[r²SCAN+rVV10//rev-vdW-DF2] loss of one H atom from adsorbed SiH₃CH₃ to the Cu(111) surface, leaving SiH₂CH₃* and H* (remark: not checked against measurements): reaction energy (each species adsorbed separately) = -0.53 eV
[r²SCAN+rVV10//rev-vdW-DF2] splitting of CH₃OH* into co-products CH₃* and OH* on the (101̄5) face of ruthenium (remark: not checked against measurements): reaction energy (each species adsorbed separately) = -1.49 eV
[HSE06-D3(BJ)//r²SCAN+rVV10] amorphous SiO₂ surface with an OH density of 4.1 nm⁻², reaction [C4H9O3P]H* + Hf(NEtMe)4 → [C4H9O3P]Hf(NEtMe)3* + HNEtMe (Hf(NEtMe)4 = tetrakis(ethylmethylamido)hafnium) at a full inhibitor layer of butylphosphonic acid (bound by BuPO3H2 + OH* → PC4H10O3* + H2O; 3.4 per nm²), slab cell with a surface area of 1.45 nm² (remark: not checked against measurements; a chelated product may be lower; one patch of a glass that a learned potential made; the slab has a lower form): reaction energy (from the separated reactants to the adsorbed products) = -1.81 eV, reaction energy (from the separated reactants to the separated products) = -1.52 eV
[r²SCAN+rVV10//rev-vdW-DF2] reaction SiH2Cl2* → SiHCl2* + H* on Si-terminated CoSi2(111) precovered with 6.3 CH2CHCH2 per nm², lateral cell area: 1.12 nm² (remark: not checked against measurements; the surface itself rearranges; an adsorbed state may be short-lived; the search may have missed a lower arrangement of the layer): reaction energy (each species adsorbed separately) = 1.29 eV
[r²SCAN+rVV10] a-Si₃N₄ with 4.3 NH₂/nm² and 4.3 NH/nm², reaction N-H* + RuCpEt(CO)2 → N-RuEt(CO)2* + CpH (RuCpEt(CO)2 = dicarbonyl(cyclopentadienyl)(ethyl)ruthenium), slab cell with a surface area of 1.16 nm² (remark: not checked against measurements; its edge-sharing tetrahedra may be unusually reactive; one patch of a glass that a learned potential made; the slab has a lower form): reaction energy (from the separated reactants to the adsorbed products) = 0.45 eV, reaction energy (from the separated reactants to the separated products) = 1.13 eV, desorption energy of the gaseous product = 0.67 eV
[optB88-vdW//rev-vdW-DF2] the reaction CH3C(CH)N* → CH3C(C)N* + H* on Co(0001) (remark: not checked against measurements): reaction energy (each species adsorbed separately) = 0.10 eV
[rev-vdW-DF2] loss of one F atom from adsorbed AlF₃ to the Rh(211) surface, leaving AlF₂* and F* (remark: this method puts whole depositions too far uphill): reaction energy (each species adsorbed separately) = 0.52 eV
[r²SCAN+rVV10] pristine Mo(110), reaction MoO2Cl2 → MoO2Cl* + Cl* at a full inhibitor layer of methoxytrimethylsilane (bound by SiMe3(OMe) → SiC4H11O* + ½ H2; 2.6 per nm²), less one molecule per cell,, slab cell with a surface area of 1.54 nm² (remark: not checked against measurements): reaction energy (from the separated reactants to the adsorbed products) = -5.49 eV